At the r2SCAN level, Ti-site Al at the (131) twin boundary in the C54 phase of TiSi2 (substituting for Ti 1.0 Å from the boundary plane, one solute atom per 0.73 nm², with a the shortest axis and c the longest) (remark: not checked against measurements) shows an impurity segregation energy with respect to a substitutional lattice site in bulk TiSi2 (negative if bound) of -0.56 eV.